Task: estimate the HSE result for CaHf4Se8 [R-3m].
Answer: theoretical energy band gap 0.00 eV

Q: What does r²SCAN give for CaRuIr2Ga4 [R-3m]?
A: The theoretical energy band gap is 0.00 eV.